{"compound": "ordered In0.125Al0.875N", "space_group": "Cm", "system": "point defect Pt_In, ordered phase of the alloy", "method": "r2SCAN", "Bader charge of the Pt atom (defect charge +3) [e]": 1.16, "Bader charge of the Pt atom (defect charge +2) [e]": 1.00, "Bader charge of the Pt atom (defect charge 0) [e]": 0.60, "Bader charge of the Pt atom (defect charge -1) [e]": 0.25, "Bader charge of the Pt atom (defect charge -2) [e]": -0.17, "Bader charge of the Pt atom (defect charge -3) [e]": -0.69}
{"compound": "zinc-blende ZnSe", "space_group": "F-43m", "system": "Pt on Zn's site", "method": "r2SCAN", "remark": "this charge state isn't settled", "Bader charge of the Pt atom (defect charge +1) [e]": 0.19}